formula; system; theory; remark; quadrupole coupling C_Q of ¹⁷O [MHz]
amorphous InGaZnO4 of low density (4.75 g/cm³); "O atom (bonded to 1 In, 1 Ga and 1 Zn; 3.63 Å from the defect) at interstitial H (charge +1; as a hydroxyl; nearest metals Ga at 2.4 Å, Zn at 2.6 Å, Ga at 3.2 Å, In at 3.2 Å and Ga at 3.4 Å)"; LAK on r2SCAN geometries; "such values missed their lab check; a learned potential made the glass; includes a lasting rearrangement of the glass"; -2.69